Compound, Symmetry, Functional, Reciprocal of the direction-averaged inverse hole effective mass [m0]
Mg4CdHgTe6, P1, MN15-L, 0.387